Simulation summary

| Crystal | Symmetry | System | Method | Computed bandgap energy [eV] | experimental value |
|---|---|---|---|---|---|
| Ba<sub>8</sub>La | I4/mmm | (100) slab, 6.3 Å thick layer | HSE06 | 0.00 | - |
| BaPdInSn2 | - | (100) film, about 10 Å thick (on the ordered crystal's own axes), with Cd for the outermost In | HSE12s+SOC | 0.00 | - |
| Sr<sub>2</sub>CaI<sub>6</sub> | C2/m | nanosheet, 2-layer | HSE06+D3 | 5.03 | - |
| Rb<sub>2</sub>KRhF<sub>6</sub> | Fm-3m | (110) slab, 9.4 Å thick layer | PBEsol | 1.70 | - |
| SrPtZn | P-6m2 | (11-20) slab, 10.8 Å thick layer | r2SCAN+rVV10 | 0.00 | - |
| CsThS<sub>2</sub>F | P2<sub>1</sub>/m | (010) slab, 8.4 Å thick layer | HSE06 | 3.44 | - |
| Pt<sub>8</sub>Ge | I4/mmm | (110) slab, 11.7 Å thick layer | vdW-DF3-opt2 | 0.00 | - |
| Ru | R-3m | (0001) slab, 10.7 Å thick layer | HISS | 0.00 | bulk Ru (hexagonal, P63/mmc): band gap 0 eV (a metal, no gap) |
| TiPd2In | Fm-3m | - | HSE06 | 0.00 | - |
| Hf<sub>2</sub>NiCu<sub>3</sub>Ga<sub>2</sub> | P3m1 | (11-20) slab, 8.2 Å thick layer | HSEsol | 0.00 | - |
| LaIrSbO | P4/nmm | (100) surface, 8.4 Å film | HSE06 | 0.00 | - |
| Ta<sub>3</sub>Pd | Cmmm | (100) slab, 3.4 Å thick layer | HSE06 | 0.00 | - |
| Ta<sub>2</sub>RuCo<sub>3</sub>Ni<sub>2</sub> | Cmmm | - | r2SCAN+rVV10 | 0.00 | - |
| PdPt<sub>3</sub>Au<sub>2</sub>Zn<sub>2</sub> | I4mm | - | r²SCAN | 0.00 | - |
| ScRh<sub>6</sub>Ga<sub>5</sub> | Cmmm | (010) slab, 12.8 Å thick layer | MS0 | 0.00 | - |
| KZrTe<sub>2</sub> | R3m | (11-20) slab, 8.1 Å thick layer | PBEsol | 0.00 | - |